Pd₄BiP [Cm] / LDA / calculated bandgap energy 0.0 eV
Si₅CGe₄ [I4̄], neutral Si_Ge, cell size N_atoms = 40 / GW (G₀W₀@HSE06) / calculated maximum gap around the Fermi energy 1.222 eV / calculated energy gap between occupied and unoccupied states 1.222 eV
9R-BaRuO₃, S_O (site 2 of 2), site fraction 1/18 / PBEsol / average DOS within approximately ±0.4 eV of the Fermi level 0.595 states/eV per atom
Sc₃Hf₃MnSe₂ [P6̄2m] / MACE-MPA-0 (machine-learned potential) (remark: doubtful: it relaxed to a cell whose proportions differ from the given one's by over 8%) / elastic stiffness coefficient c44 58.97 GPa / maximum zone-centre phonon frequency ω_max of the modelled cell 196.3 1/cm / Hill-averaged Poisson ratio 0.306 / vL (polycrystal) 4.139 km/s / S-wave velocity of the polycrystalline material 2.189 km/s / θD from elastic constants 270.6 K
Zr3Ti3GeSi2 [P31m], V substituting for Ti, 1 in 9 / r2SCAN / a 7.034 Å / c lattice constant 3.698 Å / average nearest-neighbor distance at the 12-coordinate dopant site 2.908 Å / relative change in volume per atom -0.812 %
Rh3Si [I4/mcm], In substituting for Si, 1 in 8 / WC / average DOS within approximately ±0.4 eV of the Fermi level 0.909 states/eV per atom
Rh3NiGa2 [P-3m1] / r2SCAN+rVV10 / calculated bandgap energy 0.0 eV
V2Pd3 [I4/mmm] / MEAM (force field) (remark: without LO-TO splitting) / highest optical phonon frequency at Γ 266 1/cm
Ga₆AlAs₇ [R3], neutral V_Ga (site 1 of 2), cell size N_atoms = 42 / r2SCAN / average outward displacement of the defect's nearest neighbors -0.217 Å / maximum atomic displacement in the host lattice 0.223 Å
Sc3S4 [P-1], Cl substituting for S (4-fold site), 1 in 16 / r2SCAN / substitution energy E_sub 0.3 eV
TiCr2Mn [F-43m], neutral Mn-on-Cr antisite (next to 4 Cr and 4 Mn), 32-atom cell / HISS / average DOS within approximately ±0.4 eV of the Fermi level 0.624 states/eV per atom
Hf2ZrNi [P4/mmm], Ta substituting for Hf, 1 in 16 / optB88-vdW / average DOS within approximately ±0.4 eV of the Fermi level 0.939 states/eV per atom
Cs₂RuCl₂Br₄ [I4/mmm], neutral Cl_Br, cell size N_atoms = 36 / r2SCAN+rVV10 / net magnetic moment of the simulation cell (spin only) 8 μB / largest local magnetic moment (spin contribution) 1.474 μB
HfTa₂Cr₈Al [P3m1] / r2SCAN / a 4.865 Å / c lattice constant 7.981 Å
WMo2Se6, sheet / HSE06 / ionization energy 5.6 eV
(010)-oriented In₂Ga₃N₃As₂ surface [Cm], 5.4 Å slab / r2SCAN / electron affinity χ 4.3 eV
AgNCO [P21/m], In substituting for Ag, 1 in 8 / optB88-vdW (remark: doubtful: it includes the strain energy of another functional's geometry) / substitution energy E_sub -0.6 eV
Au2Al [Pnma] / r2SCAN (remark: doubtful: it includes the strain energy of another functional's geometry) / ΔEf -0.3 eV atom⁻¹; vs experimental value: Au2Al (γ): formation enthalpy -104.7 kJ/mol
trigonal LaF₃, Cl_F (next to 6 F and 3 La), site fraction 1/54 / r2SCAN / calculated maximum gap around the Fermi energy 6.316 eV / calculated energy gap between occupied and unoccupied states 6.316 eV; vs experimental value: undoped LaF3 (P-3c1): band gap 9.7 eV
H₂HgNBr [Pmma] / HSE06+D3 / calculated bandgap energy 3.3 eV
(110)-oriented NaCl-type SrS surface, 8.4 Å slab / TASK / electron affinity χ 0.4 eV
Ba₃NiO₅ [I4/mcm], N_O (next to 6 Ba), site fraction 1/20 / HSE06 (remark: doubtful: it includes the strain energy of another functional's geometry) / substitution energy E_sub 4.4 eV
BaRuV₂O₈ [P3̄m1] / PBEsol / min. optical phonon freq. at Γ (imag. as negative) 36.23 1/cm
(101̄1)-oriented Pt₃Zn₂ surface [R3̄m], 9.7 Å slab / PBEsol / WF 5.0 eV